Within r2SCAN on a learned potential's paths, O vacancy hopping in monoclinic ZnMoO₄ (ion charge: -2, path: the easiest) is found to have a migration barrier of 1.03 eV.

Within r2SCAN with HSE06 band edges, interstitial H in Al1 F3 [No. 63] is found to have a zero phonon line (hole capture at charge 0) of 6.80 eV, a relaxation energy (hole capture at charge 0) of 5.06 eV, an emission peak if radiative (hole capture at charge 0) of 1.74 eV and an emission width at 300 K (hole capture at charge 0) of 1.28 eV.

Within r2SCAN+rVV10, the (40-1) surface of AgCuZrTe3 [C2/m] (ending in Te over Cu and Te, from the bulk band edges) is found to have an ionization potential of 4.9 eV.

Within r2SCAN+rVV10, Cs1 Ga1 H1 [No. 12] is found to have a layer thickness between outermost nuclei of 3.74 Å, a layer spacing in the crystal of 5.66 Å and a shortest contact between layers of 3.96 Å.

Within r2SCAN+rVV10 with HSE06 band edges, a P substitutional on Si in Se2 Si1 [No. 14] (site 4e at 0.34 0.15 0.72, in the growth that favours it most) is found to have a formation energy with Fermi level in mid gap of 0.72 eV.

Within r²SCAN, the (11-20) surface of Mg13Ir3 [R-3c] (ending in 2 Mg over Ir, 2 Mg and Mg and, on the other side, ending in 4 Mg over 2 Mg) is found to have a mean surface energy of 1.06 J/m² and a mean tensile surface stress averaged over directions of 1.3 N/m.

Ga4 Mg1 Mn1 Se8(102) [No. 81] (terminated by MgGa₂Se₃ over Se, from the bulk band edges) was studied in HSE06, where its ionization potential equals 6.6 eV.

Within HSE06, Tm on Sr's site in SrMgSi [Pnma] (remark: 4f levels left out) is found to have a transition level above valence band (+1/0) of 0.35 eV and a transition level below conduction band (+1/0) of 0.00 eV.